First-principles data

## interstitial H near the interface of amorphous HfO2 on monolayer WS2, 0.4 Å into the monolayer WS2 from interface 2, bonded to 1 O at charge +1, bonded to 1 Hf at charge -1
HSE06+D3(BJ) results
remark: one site in one model; a metastable level; this method missed its lab check
0/-1 transition energy above the valence-band top of single-layer WS$_2$: 0.92 eV
transition level below conduction band of monolayer WS2 (0/-1): 1.15 eV
(0/-1) charge transition level above the VBM of amorphous HfO$_2$: 2.27 eV
E$_{CBM}$(a-HfO$_2$) − ε(0/-1): 3.29 eV